- non-crystalline InGaZnO<sub>4</sub> formed by cooling at 270 kelvin per picosecond, Ga atom (neighbours O at 1.89, 1.92, 1.95 and 2.01 Å; H at 1.67 Å; nearest metal Ga at 3.00 Å; 1.67 Å from the defect) at interstitial H (charge -1; as H on metal; nearest metals Ga at 1.7 Å, Zn at 1.8 Å, Zn at 2.6 Å, In at 3.0 Å and Ga at 3.1 Å): r2SCAN meta-GGA (remark: such values missed their lab check; a learned potential made the glass; usually not the lowest form at this charge) ⁷¹Ga quadrupole coupling constant (C_Q) 19.5 MHz, electric field gradient asymmetry parameter 0.63
- beta-Si<sub>3</sub>N<sub>4</sub>, Al substituting for Si paired with an interstitial H atom, charge -1, spin 1/2, about Cs symmetry, nucleus: H with 3 N at 2.37 to 2.51 Å, 1 Al at 2.59 Å and 1 Si at 2.71 Å, part of the defect and with the most spin: HSE06 hybrid DFT (remark: this charge is never the stable one) isotropic hyperfine constant a of the ¹H nucleus 1357 MHz, T(¹H) (A∥ = A<sub>iso</sub> + 2T) 1.19 MHz, local spin population from Voronoi analysis 0.802 electrons, atomic s spin population ρ<sub>s</sub> (PAW sphere) 0.363 electrons
- adsorbed Ru(C<sub>2</sub>H<sub>5</sub>)F<sub>4</sub> on Ru(0001): rev-vdW-DF2 d<sub>min</sub>(Ru_ads-Ru_surf) 2.53 angstrom, d<sub>min</sub>(C–Ru), adsorbate C to surface Ru 2.35 angstrom, d<sub>min</sub>(H–Ru), adsorbate H to surface Ru 1.79 angstrom, d<sub>min</sub>(F–Ru), adsorbate F to surface Ru 2.02 angstrom, Ru–C bond length in the adsorbate 2.04 angstrom, C–H bond length in the adsorbate 1.23 angstrom
- clean Mo(110) surface, reaction HfCl4 → HfCl3* + Cl* at a full inhibitor layer of (dimethylamino)trimethylsilane (bound by SiMe3(NMe2) → SiC5H14N* + ½ H2; 2.0 per nm²), at a gas pressure of 10 Pa, in a 1.54 nm² simulation cell: transition-state theory on rev-vdW-DF2//r2SCAN+rVV10 (remark: not checked against measurements; from a constrained structure, not a true saddle; other bonds change too; the inhibitors move aside, over an unknown barrier; the rate leaves out the wait in a deeper state, so may be far too fast; the top may be a constrained point on the way into the layer; with estimated vibrations) log10 of the net turnover frequency in s⁻¹ at 150 °C, neglecting competing reactions -0.7, log10 of the net turnover frequency in s⁻¹ at 250 °C, neglecting competing reactions -0.7, log10 of the net turnover frequency in s⁻¹ at 350 °C, neglecting competing reactions -1.4